DFT results

Within r²SCAN, VZn2IO7 [No. 7] is found to have a conduction-band effective mass of 2.70 m₀.

Within r2SCAN+rVV10, C16H12BrNO5S [No. 2] is found to have a conduction-band effective mass of 12.00 m₀.

Within r2SCAN+U, AuCoNa2O4 [No. 38] is found to have a conduction-band effective mass of 2.10 m₀.

Au3BaKH6 [No. 146] was studied in r²SCAN, where its conduction-band effective mass equals 0.65 m₀.

Within r2SCAN+rVV10, SnRbCsTeS2 [No. 12] is found to have a conduction-band effective mass of 0.79 m₀.

Within r2SCAN+rVV10, TiS2 [R-3m] is found to have a conduction-band effective mass of 0.62 m₀. Experiment gives TiS2 (C6, P-3m1) an electron mass of 1.5 m_e (single crystal, 9e+20 carriers per cm³, 298 K, n-type, Ti-rich).

Pu3PbTl2O12 [No. 5] was studied in r²SCAN, where its conduction-band effective mass equals 11.00 m₀.

Within r2SCAN+U, Ti2MgO4 [No. 1] is found to have a conduction-band effective mass of 3.20 m₀.

Within r²SCAN, RuTeSe [No. 43] is found to have a conduction-band effective mass of 1.10 m₀.

Within r2SCAN+rVV10, ScBiSe3 [No. 160] is found to have a conduction-band effective mass of 0.83 m₀.

Within r2SCAN+rVV10, La3YSe6 [P21/c] is found to have a conduction-band effective mass of 1.80 m₀.

Within r²SCAN, Li3MnAmN3 [R-3] is found to have a conduction-band effective mass of 1.70 m₀.

Cs3LiCr2Cl9 [C2/m] was studied in r2SCAN+U+rVV10, where its conduction-band effective mass equals 0.84 m₀.

Within r²SCAN, LiCs3P2O7 [No. 20] is found to have a conduction-band effective mass of 0.47 m₀.

Within r2SCAN+U, RbCdMoF6 [Imma] is found to have a conduction-band effective mass of 0.62 m₀.

C12H10ClN3O4 [No. 2] was studied in r2SCAN+rVV10, where its conduction-band effective mass equals 16.00 m₀.